Computed values

* rhombohedral KNbO3 in R3m, +1.5% shear strain between [11-20] and [1-100]: r2SCAN meta-GGA total energy per atom referenced to zero strain 0.672 meV/atom, shear stress component 1.090 GPa
* MgZnO2 in P-4m2, +1% uniaxial strain along [001]: r2SCAN meta-GGA total energy per atom referenced to zero strain 0.220 meV/atom, longitudinal stress in uniaxial tension (+) or compression (−) 0.615 GPa
* BeCu₂SiS₄ in I4̄2m, tetragonal, (100) biaxial strain, ε∥ = +3%, ε⊥ = 0: r2SCAN meta-GGA total energy per atom referenced to zero strain 18.09 meV/atom, mean in-plane stress σ∥ (positive = tensile) 5.432 GPa
* Y₃Ru₂Au in P4/mmm, tetragonal, +3% [100] uniaxial strain, lateral dimensions fixed: PET-OMAD-S (machine-learned potential) total energy per atom referenced to zero strain 9.395 meV/atom, longitudinal stress in uniaxial tension (+) or compression (−) 4.908 GPa
* Heusler ScCo₂Sn, biaxial ε∥ = +3%, (001) plane: HSE06 hybrid DFT (remark: doubtful) total energy per atom referenced to zero strain 14.16 meV/atom, mean in-plane stress σ∥ (positive = tensile) 4.418 GPa
* Mg₆TiO₈ in Fm3̄m, cubic, under uniaxial strain of -1.5% in the [001] direction: SevenNet-0 (machine-learned potential) total energy per atom referenced to zero strain 1.114 meV/atom, longitudinal stress in uniaxial tension (+) or compression (−) -2.340 GPa
* GaAl₂N₃ in Imm2, orthorhombic, (001) biaxial strain, ε∥ = +2%, ε⊥ = 0: r2SCAN meta-GGA total energy per atom referenced to zero strain 11.50 meV/atom, mean in-plane stress σ∥ (positive = tensile) 8.507 GPa
* ScRhTe in F-43m, +2.25% biaxial strain in the (001) plane: PET-MAD-S 1.6+D3(BJ) (machine-learned potential) total energy per atom referenced to zero strain 11.44 meV/atom, mean in-plane stress σ∥ (positive = tensile) 3.933 GPa
* In₅NP₂As₂ in R3m, rhombohedral, biaxial ε∥ = -0.8%, (0001) plane: r2SCAN+SOC total energy per atom referenced to zero strain 1.373 meV/atom, mean in-plane stress σ∥ (positive = tensile) -1.123 GPa
* Ag₂HgSnS₂Se₂ in Fmm2, orthorhombic, (001) biaxial strain, ε∥ = +2.4%, ε⊥ = 0: rVV10 total energy per atom referenced to zero strain 9.342 meV/atom, mean in-plane stress σ∥ (positive = tensile) 2.174 GPa
* InAl₃P₂As₂ in R3m, rhombohedral, biaxial ε∥ = +1%, (0001) plane: r2SCAN-L total energy per atom referenced to zero strain 2.039 meV/atom, mean in-plane stress σ∥ (positive = tensile) 1.602 GPa
* Pd₂In₃ in P3̄m1, trigonal, under uniaxial strain of -2% in the [112̄0] direction: PET-OMat-S (machine-learned potential) total energy per atom referenced to zero strain 1.970 meV/atom, longitudinal stress in uniaxial tension (+) or compression (−) -1.476 GPa
* GaAlSeS in P3m1, trigonal, biaxial ε∥ = -3%, (0001) plane: PBEsol+D3(BJ) total energy per atom referenced to zero strain 16.85 meV/atom, mean in-plane stress σ∥ (positive = tensile) -4.215 GPa
* MoW₃ in Immm, orthorhombic, biaxial ε∥ = -1%, (010) plane: EAM (force field) total energy per atom referenced to zero strain 5.428 meV/atom, mean in-plane stress σ∥ (positive = tensile) -5.585 GPa
* zinc-blende BeS in F-43m, +2% biaxial strain in the (110) plane: PET-MAD-S 1.6 (machine-learned potential) total energy per atom referenced to zero strain 7.883 meV/atom, mean in-plane stress σ∥ (positive = tensile) 4.211 GPa
* In₂GaTe₃ in P3̄m1, trigonal, biaxial ε∥ = -1%, (0001) plane: PET-MAD-S 1.6 (machine-learned potential) total energy per atom referenced to zero strain 1.088 meV/atom, mean in-plane stress σ∥ (positive = tensile) -0.631 GPa
* beta-gallium oxide, biaxial ε∥ = +3%, (010) plane: GFN1-xTB (tight binding) total energy per atom referenced to zero strain 14.34 meV/atom, mean in-plane stress σ∥ (positive = tensile) 6.507 GPa
* SnSi₃ in Pmmn, orthorhombic, under uniaxial strain of -4.5% in the [010] direction: GFN1-xTB (tight binding) total energy per atom referenced to zero strain 15.76 meV/atom, longitudinal stress in uniaxial tension (+) or compression (−) -4.599 GPa
* SrMoF₆ in I4/m, tetragonal, under uniaxial strain of -1% in the [110] direction: MACE-MPA-0 (machine-learned potential) (remark: doubtful) total energy per atom referenced to zero strain 0.835 meV/atom, longitudinal stress in uniaxial tension (+) or compression (−) -1.151 GPa
* gallium monochloride in Cmcm, orthorhombic, under uniaxial strain of -0.8% in the [001] direction: rVV10 total energy per atom referenced to zero strain 0.262 meV/atom, longitudinal stress in uniaxial tension (+) or compression (−) -0.424 GPa
* BaSi2 in P4332, +0.5% uniaxial strain along [001]: SevenNet-l3i5 (machine-learned potential) total energy per atom referenced to zero strain 0.044 meV/atom, longitudinal stress in uniaxial tension (+) or compression (−) 0.107 GPa
* aluminum antimonide in P6₃/mmc, hexagonal, biaxial ε∥ = -2%, (0001) plane: GGA-PBEsol (remark: doubtful) total energy per atom referenced to zero strain 3.019 meV/atom
* Li4AgCl5 in R3m, +1% uniaxial strain along [1-100]: GGA-PBEsol total energy per atom referenced to zero strain 0.114 meV/atom, longitudinal stress in uniaxial tension (+) or compression (−) 0.174 GPa
* In₃Al₂P₅ in I4̄m2, tetragonal, biaxial ε∥ = -2%, (001) plane: rVV10 total energy per atom referenced to zero strain 6.188 meV/atom, mean in-plane stress σ∥ (positive = tensile) -2.077 GPa
* Zn₃MoO₆ in R3, rhombohedral, biaxial ε∥ = +2%, (0001) plane: GGA-PBEsol total energy per atom referenced to zero strain 4.726 meV/atom
* TeSe₂ in C2/m, monoclinic, biaxial ε∥ = -4.5%, (100) plane: DFT-LDA total energy per atom referenced to zero strain 30.26 meV/atom, mean in-plane stress σ∥ (positive = tensile) -3.494 GPa
* In₄Sn in C2/m, monoclinic, biaxial ε∥ = +1.5%, (001) plane: HSE06 hybrid DFT (remark: doubtful) total energy per atom referenced to zero strain 2.688 meV/atom
* α-TiCr₂, under uniaxial strain of +1% in the [111] direction: PET-OMat-S (machine-learned potential) total energy per atom referenced to zero strain 0.732 meV/atom, longitudinal stress in uniaxial tension (+) or compression (−) 1.800 GPa
* GaAlP₂ in R3̄m, rhombohedral, (0001) biaxial strain, ε∥ = +3%, ε⊥ = 0: SOGGA total energy per atom referenced to zero strain 20.40 meV/atom, mean in-plane stress σ∥ (positive = tensile) 5.113 GPa
* Mg₄Mn₄Si₃Ge in I4mm, tetragonal, under uniaxial strain of +1.5% in the [110] direction: PET-OMat-S (machine-learned potential) (remark: not the ground state) total energy per atom referenced to zero strain 1.031 meV/atom, longitudinal stress in uniaxial tension (+) or compression (−) 1.434 GPa
* Cd₅Se₃Te₂ in R3m, rhombohedral, under uniaxial strain of +1.5% in the [0001] direction: r2SCAN+D3(BJ) total energy per atom referenced to zero strain 1.210 meV/atom, longitudinal stress in uniaxial tension (+) or compression (−) 0.849 GPa
* PbCdSn2Se4 in Pmmm, +1.12% shear strain between [100] and [010]: r2SCAN meta-GGA total energy per atom referenced to zero strain 0.142 meV/atom, shear stress component 0.157 GPa